Computed values

Crystal  Case  Theory  Remark  Result
elementary step Al(C2H5)Br2* → AlBr2* + C2H5* on Al-terminated γ-phase TiAl(110)  -  harmonic transition-state theory on rev-vdW-DF2  this method missed its lab check on barriers  log10(kf/s⁻¹) at 200 °C 9.3; log10(kf/s⁻¹) at 300 °C 9.8; log10(kf/s⁻¹) at 400 °C 10.2; log10 of the reverse rate constant in s⁻¹ at 300 °C, per site at unit coverages 11.3; log10 of the reactive uptake coefficient per gas-surface collision at T = 300 °C 0.0
Si3H8_ads + Cl_ads → SiH3SiH2SiH2_ads + HCl_ads over PtSi(011) with Si termination (cell axes b < a < c)  -  harmonic transition-state theory on optB88-vdW//rev-vdW-DF2  the same calculation in rev-vdW-DF2 missed its lab check on barriers  log10 of the forward rate coefficient in s⁻¹ per surface site at 200 °C, for unit coverages of the reactants -2.4; log10 of the forward rate coefficient in s⁻¹ per surface site at 300 °C, for unit coverages of the reactants 0.1; log10 of the forward rate coefficient in s⁻¹ per surface site at 400 °C, for unit coverages of the reactants 1.8; log10 of the reverse rate constant in s⁻¹ at 300 °C, per site at unit coverages 4.8
fragmentation of adsorbed CH2CHCH into C2H2 and CH2 adspecies on Si-terminated NiSi2(111)  -  harmonic transition-state theory on RPBE//rev-vdW-DF2  -  log10(kf/s⁻¹) at 200 °C -8.7; log10(kf/s⁻¹) at 300 °C -4.9; log10(kf/s⁻¹) at 400 °C -2.2; log10 of the reverse rate constant in s⁻¹ at 300 °C, per site at unit coverages 5.3
the reaction Al(C2H5)F* → Al(C2H5)* + F* on Al/Rh-terminated RhAl(110)  -  harmonic transition-state theory on rev-vdW-DF2  this method missed its lab check on barriers  log10(kf/s⁻¹) at 200 °C 4.9; log10(kf/s⁻¹) at 300 °C 6.3; log10(kf/s⁻¹) at 400 °C 7.3; log10 of the reverse rate constant in s⁻¹ at 300 °C, per site at unit coverages 11.7
dissociation of adsorbed SiBr3N(CH3)2 to adsorbed N(CH3)2 and SiBr3 on Si-terminated TiSi(210) (lattice constants b < c < a)  -  harmonic transition-state theory on optB88-vdW//rev-vdW-DF2  the same calculation in rev-vdW-DF2 missed its lab check on barriers  log10(kf/s⁻¹) at 200 °C 0.7; log10(kf/s⁻¹) at 300 °C 2.7; log10(kf/s⁻¹) at 400 °C 4.2; log10 of the reverse rate constant in s⁻¹ at 300 °C, per site at unit coverages -7.0; log10 of the reactive uptake coefficient per gas-surface collision at T = 300 °C -5.4
cyclo[C(C(C)(CH2))CHCHCCHCH]_ad + O_ad → cyclo[C(C(C)(CH))CHCHCCHCH]_ad + OH_ad on the (10-11) surface of Ru  -  harmonic transition-state theory on RPBE//rev-vdW-DF2  -  log10 of the forward rate coefficient in s⁻¹ per surface site at 200 °C, for unit coverages of the reactants -3.9; log10 of the forward rate coefficient in s⁻¹ per surface site at 300 °C, for unit coverages of the reactants -0.8; log10 of the forward rate coefficient in s⁻¹ per surface site at 400 °C, for unit coverages of the reactants 1.4; log10 of the reverse rate constant in s⁻¹ at 300 °C, per site at unit coverages 4.2
BO* → B* + O* dissociation on Si-terminated RhSi(011) (MnP type, axes b < a < c)  -  harmonic transition-state theory on RPBE//rev-vdW-DF2  -  log10(kf/s⁻¹) at 200 °C -11.4; log10(kf/s⁻¹) at 300 °C -7.0; log10(kf/s⁻¹) at 400 °C -3.9; log10 of the reverse rate constant in s⁻¹ at 300 °C, per site at unit coverages 13.1
reaction Ta(CH3)3Cl2* + H* → Ta(CH3)2Cl2* + CH4* on Si-terminated TaSi2(10-12)  -  harmonic transition-state theory on RPBE//rev-vdW-DF2  -  log10 of the forward rate coefficient in s⁻¹ per surface site at 200 °C, for unit coverages of the reactants 6.5; log10 of the forward rate coefficient in s⁻¹ per surface site at 300 °C, for unit coverages of the reactants 7.8; log10 of the forward rate coefficient in s⁻¹ per surface site at 400 °C, for unit coverages of the reactants 8.7
BOC(CH3)(CHC(CH3)(O))_ad → acac_ad + B_ad on rhodium (211)  acac: acetylacetonate  harmonic transition-state theory on optB88-vdW//rev-vdW-DF2  the same calculation in rev-vdW-DF2 missed its lab check on barriers  log10(kf/s⁻¹) at 200 °C 0.3; log10(kf/s⁻¹) at 300 °C 2.6; log10(kf/s⁻¹) at 400 °C 4.2; log10 of the reverse rate constant in s⁻¹ at 300 °C, per site at unit coverages 5.3
HCOOH* + O* → HCOO* + OH* on Mo(110) predosed to 10.7 O per nm²  slab cell with a surface area of 1.12 nm²  harmonic transition-state theory on optB88-vdW//rev-vdW-DF2  the same calculation in rev-vdW-DF2 missed its lab check on clean surfaces' barriers; the layer rearranges into a lower form than its reference; the layer has a lower arrangement that the search missed  log10 of the forward rate coefficient in s⁻¹ per surface site at 200 °C, for unit coverages of the reactants 11.5; log10 of the forward rate coefficient in s⁻¹ per surface site at 300 °C, for unit coverages of the reactants 11.8; log10 of the forward rate coefficient in s⁻¹ per surface site at 400 °C, for unit coverages of the reactants 12.0
Ni/Si-terminated NiSi(111): SiH2OC(CH3)(CHC(CH3)(O))* -> acac* + SiH2*  acac: acetylacetonate  harmonic transition-state theory on optB88-vdW//rev-vdW-DF2  the same calculation in rev-vdW-DF2 missed its lab check on barriers; a lower path, on which other bonds change too, may exist  log10(kf/s⁻¹) at 200 °C 4.3; log10(kf/s⁻¹) at 300 °C 6.0; log10(kf/s⁻¹) at 400 °C 7.2; log10 of the reverse rate constant in s⁻¹ at 300 °C, per site at unit coverages 3.9
surface reaction CH4_ads → CH3_ads + H_ads on single-crystal Ir(111)  -  harmonic transition-state theory on rev-vdW-DF2  this method missed its lab check on barriers  log10(kf/s⁻¹) at 200 °C 5.7; log10(kf/s⁻¹) at 300 °C 6.6; log10(kf/s⁻¹) at 400 °C 7.2; log10 of the reverse rate constant in s⁻¹ at 300 °C, per site at unit coverages 6.8; log10 of the reactive uptake coefficient per gas-surface collision at T = 300 °C -4.9
CH3C(C)NCHCHN* dissociation into CH3CC* and NCHCHN* on the Al/Ni-terminated NiAl(110) surface  -  harmonic transition-state theory on rev-vdW-DF2  this method missed its lab check on barriers  log10(kf/s⁻¹) at 200 °C 2.5; log10(kf/s⁻¹) at 300 °C 4.3; log10(kf/s⁻¹) at 400 °C 5.7; log10 of the reverse rate constant in s⁻¹ at 300 °C, per site at unit coverages 3.9
WO(OH)Cl2* → WOCl2* + OH* on Si-terminated tetragonal WSi2(112)  -  harmonic transition-state theory on RPBE//rev-vdW-DF2  the surface itself rearranges  log10(kf/s⁻¹) at 200 °C 12.9; log10(kf/s⁻¹) at 300 °C 13.0; log10(kf/s⁻¹) at 400 °C 13.1; log10 of the reverse rate constant in s⁻¹ at 300 °C, per site at unit coverages 4.8
the reaction Ti(NH3)(Cp)* → Ti(Cp)* + NH3* on N/Ti-terminated TiN(100)  -  harmonic transition-state theory on RPBE//rev-vdW-DF2  the saddle has no imaginary mode on a rigid slab  log10(kf/s⁻¹) at 200 °C 10.1; log10(kf/s⁻¹) at 300 °C 10.6; log10(kf/s⁻¹) at 400 °C 10.9; log10 of the reverse rate constant in s⁻¹ at 300 °C, per site at unit coverages 8.0
reaction Ta(N(CH3)2)(NH2)* + H* → Ta(NH2)* + HN(CH3)2* on N-terminated ε-TaN(10-11)  -  harmonic transition-state theory on RPBE//rev-vdW-DF2  -  log10 of the forward rate coefficient in s⁻¹ per surface site at 200 °C, for unit coverages of the reactants -10.8; log10 of the forward rate coefficient in s⁻¹ per surface site at 300 °C, for unit coverages of the reactants -6.6; log10 of the forward rate coefficient in s⁻¹ per surface site at 400 °C, for unit coverages of the reactants -3.6; log10 of the reverse rate constant in s⁻¹ at 300 °C, per site at unit coverages 1.8
CCCC* → 2 C2* on Al-terminated Al3Ta(110)  -  harmonic transition-state theory on rev-vdW-DF2  this method missed its lab check on barriers  log10(kf/s⁻¹) at 200 °C 6.0; log10(kf/s⁻¹) at 300 °C 7.3; log10(kf/s⁻¹) at 400 °C 8.3
surface reaction CH3C(CH)NC(CH3)(O)O_ads → CH3C(CH)N_ads + CH3C(O)O_ads over Cu(111)  -  harmonic transition-state theory on r²SCAN+rVV10//rev-vdW-DF2  the same calculation in rev-vdW-DF2 missed its lab check on barriers  log10(kf/s⁻¹) at 200 °C 10.1; log10(kf/s⁻¹) at 300 °C 10.6; log10(kf/s⁻¹) at 400 °C 11.0; log10 of the reverse rate constant in s⁻¹ at 300 °C, per site at unit coverages 1.4
reaction TiBr4* + AlH3* → AlH3Br* + TiBr3* on the Al-terminated Al3Ti(110) surface  -  harmonic transition-state theory on RPBE//rev-vdW-DF2  the program warned about an electronic state  log10 of the forward rate coefficient in s⁻¹ per surface site at 200 °C, for unit coverages of the reactants 6.8; log10 of the forward rate coefficient in s⁻¹ per surface site at 300 °C, for unit coverages of the reactants 7.7; log10 of the forward rate coefficient in s⁻¹ per surface site at 400 °C, for unit coverages of the reactants 8.4; log10 of the reverse rate constant in s⁻¹ at 300 °C, per site at unit coverages 6.9
reaction H2* → 2 H* on Al-terminated RuAl(100) precovered with 1.9 tmm per nm²  1.07 nm² cell, tmm: trimethylenemethane  harmonic transition-state theory on r²SCAN+rVV10//rev-vdW-DF2  the same calculation in rev-vdW-DF2 missed its lab check on clean surfaces' barriers  log10(kf/s⁻¹) at 200 °C 2.7; log10(kf/s⁻¹) at 300 °C 3.9; log10(kf/s⁻¹) at 400 °C 4.8; log10 of the reverse rate constant in s⁻¹ at 300 °C, per site at unit coverages 5.1; log10(sr) at 300 °C, with sr the reactive sticking coefficient without blocking by the layer -7.8
the reaction Al(CH3)F* → AlF* + CH3* on Al/Co-terminated CoAl(110)  -  harmonic transition-state theory on optB88-vdW//rev-vdW-DF2  the same calculation in rev-vdW-DF2 missed its lab check on barriers  log10(kf/s⁻¹) at 200 °C 8.2; log10(kf/s⁻¹) at 300 °C 8.8; log10(kf/s⁻¹) at 400 °C 9.2; log10 of the reverse rate constant in s⁻¹ at 300 °C, per site at unit coverages 8.2
the reaction CH2OH* → CHOH* + H* on Al-terminated θ-CuAl2(001)  -  harmonic transition-state theory on rev-vdW-DF2  this method missed its lab check on barriers  log10(kf/s⁻¹) at 200 °C -1.6; log10(kf/s⁻¹) at 300 °C 1.0; log10(kf/s⁻¹) at 400 °C 2.7; log10 of the reverse rate constant in s⁻¹ at 300 °C, per site at unit coverages 0.5
H2_ads + F_ads -> HF_ads + H_ads on IrAl(110) (mixed Al/Ir-terminated)  -  harmonic transition-state theory on RPBE//rev-vdW-DF2  only an estimate, as no saddle converged  log10 of the forward rate coefficient in s⁻¹ per surface site at 200 °C, for unit coverages of the reactants 9.6; log10 of the forward rate coefficient in s⁻¹ per surface site at 300 °C, for unit coverages of the reactants 9.7; log10 of the forward rate coefficient in s⁻¹ per surface site at 400 °C, for unit coverages of the reactants 9.8; log10 of the reverse rate constant in s⁻¹ at 300 °C, per site at unit coverages 11.6
reaction Nb(CH3NCH2)(N(CH3)2)* → Nb(N(CH3)2)* + CH3NCH2* on Si-terminated NbSi2(10-12)  -  harmonic transition-state theory on r²SCAN+rVV10//rev-vdW-DF2  the same calculation in rev-vdW-DF2 missed its lab check on barriers; the saddle has no imaginary mode on a rigid slab  log10(kf/s⁻¹) at 200 °C -0.3; log10(kf/s⁻¹) at 300 °C 2.2; log10(kf/s⁻¹) at 400 °C 3.9; log10 of the reverse rate constant in s⁻¹ at 300 °C, per site at unit coverages 3.1
dissociation of adsorbed CNH2 into adsorbed CNH and H on the Al/Sc-terminated Al3Sc(111) surface  -  harmonic transition-state theory on r²SCAN+rVV10//rev-vdW-DF2  the same calculation in rev-vdW-DF2 missed its lab check on barriers  log10(kf/s⁻¹) at 200 °C 2.6; log10(kf/s⁻¹) at 300 °C 4.5; log10(kf/s⁻¹) at 400 °C 5.9; log10 of the reverse rate constant in s⁻¹ at 300 °C, per site at unit coverages 1.0
surface reaction cyclo[CH(SiI2)CHCHCHCH](ads) → cyclo[CH(SiI)CHCHCHCH](ads) + I(ads) on IrSi(011) (Si termination, b < a < c setting)  -  harmonic transition-state theory on RPBE//rev-vdW-DF2  -  log10(kf/s⁻¹) at 200 °C 11.8; log10(kf/s⁻¹) at 300 °C 11.9; log10(kf/s⁻¹) at 400 °C 12.0; log10 of the reverse rate constant in s⁻¹ at 300 °C, per site at unit coverages 9.3
SiI3OH* → SiI3* + OH* on Si-terminated tetragonal MoSi2(112)  -  harmonic transition-state theory on optB88-vdW//rev-vdW-DF2  the same calculation in rev-vdW-DF2 missed its lab check on barriers; only an estimate, as no saddle converged; further bonds break past the saddle  log10(kf/s⁻¹) at 200 °C 12.7; log10(kf/s⁻¹) at 300 °C 12.8; log10(kf/s⁻¹) at 400 °C 12.9; log10 of the reverse rate constant in s⁻¹ at 300 °C, per site at unit coverages 1.1; log10 of the reactive uptake coefficient per gas-surface collision at T = 300 °C 0.0
reaction W(Cp)* + O* → W* + cyclo[CH(O)CHCHCHCH]* on W(110)  -  harmonic transition-state theory on r²SCAN+rVV10//rev-vdW-DF2  the same calculation in rev-vdW-DF2 missed its lab check on barriers; the saddle is only one stage's, and another may be higher; the barrier may be too low, as DFT didn't follow the whole path; DFT didn't follow the whole path  log10 of the forward rate coefficient in s⁻¹ per surface site at 200 °C, for unit coverages of the reactants -13.9; log10 of the forward rate coefficient in s⁻¹ per surface site at 300 °C, for unit coverages of the reactants -9.6; log10 of the forward rate coefficient in s⁻¹ per surface site at 400 °C, for unit coverages of the reactants -6.5; log10 of the reverse rate constant in s⁻¹ at 300 °C, per site at unit coverages 5.2
the reaction CHCHC* → CHC* + CH* on Co/Si-terminated CoSi(100) precovered with 16.2 Si per nm²  1.17 nm² cell  harmonic transition-state theory on RPBE//rev-vdW-DF2  the surface itself rearranges; the layer rearranges into a lower form than its reference; the layer is metastable; only an estimate, as no saddle converged  log10(kf/s⁻¹) at 200 °C -3.3; log10(kf/s⁻¹) at 300 °C -0.4; log10(kf/s⁻¹) at 400 °C 1.6; log10 of the reverse rate constant in s⁻¹ at 300 °C, per site at unit coverages -5.7
the reaction EtCpH* → (EtCp)* + H* on Co/Si-terminated CoSi2(110)  EtCpH: 1-ethylcyclopentadiene  harmonic transition-state theory on r²SCAN+rVV10//rev-vdW-DF2  the same calculation in rev-vdW-DF2 missed its lab check on barriers  log10(kf/s⁻¹) at 200 °C 6.3; log10(kf/s⁻¹) at 300 °C 7.5; log10(kf/s⁻¹) at 400 °C 8.4; log10 of the reverse rate constant in s⁻¹ at 300 °C, per site at unit coverages 6.8; log10 of the reactive uptake coefficient per gas-surface collision at T = 300 °C 0.0
the reaction Hf(NH2)I* + H* → Hf(NH2)* + HI* on Hf/N-terminated HfN(100)  -  harmonic transition-state theory on RPBE//rev-vdW-DF2  the program warned about an electronic state; close to its periodic image, so may depend on the cell's size; freeing the products takes more than this barrier; probably too high; only an estimate, as no saddle converged; a reactant or product has no intact minimum  log10 of the forward rate coefficient in s⁻¹ per surface site at 200 °C, for unit coverages of the reactants -15.9; log10 of the forward rate coefficient in s⁻¹ per surface site at 300 °C, for unit coverages of the reactants -10.7; log10 of the forward rate coefficient in s⁻¹ per surface site at 400 °C, for unit coverages of the reactants -7.0
conversion of adsorbed CHCHCO and adsorbed oxygen into adsorbed CCHCO and adsorbed OH on Co(0001)  -  harmonic transition-state theory on rev-vdW-DF2  this method missed its lab check on barriers  log10 of the forward rate coefficient in s⁻¹ per surface site at 200 °C, for unit coverages of the reactants 1.2; log10 of the forward rate coefficient in s⁻¹ per surface site at 300 °C, for unit coverages of the reactants 3.3; log10 of the forward rate coefficient in s⁻¹ per surface site at 400 °C, for unit coverages of the reactants 4.8; log10 of the reverse rate constant in s⁻¹ at 300 °C, per site at unit coverages 6.0